Computed values

Within LDA, an antiparallel bilayer of GaSe-type AlSe on GaSe in AbbA CbbC stacking (stacking listed bottom to top, anions in uppercase, layers strained to a common in-plane lattice constant) (remark: not checked against measurements) is found to have a valence band maximum with respect to the top-surface vacuum level of -5.637 eV and a conduction band edge with respect to the vacuum level above the slab of -4.196 eV.